Computed values

1. low-density amorphous InGaZnO4 (5.53 g/cm³), O atom (neighbours Ga at 1.82 Å (which has 3 O), Zn at 1.98 Å (4 O), In at 2.14 Å (5 O); 2.84 Å from the defect) at an O vacancy (charge +1; the missing O was bonded to 1 In and 2 Ga; nearest metals Ga at 1.7 Å, In at 2.2 Å, Ga at 2.5 Å, Zn at 3.0 Å and Ga at 3.5 Å): HSE06 on r²SCAN geometries (remark: a learned potential made the glass; it may ionize in a larger cell; this form is never the stable one in HSE06) integrated s spin density within the atom's PAW sphere 0.004 electrons, p-projected spin density integrated over the atomic PAW sphere 0.061 electrons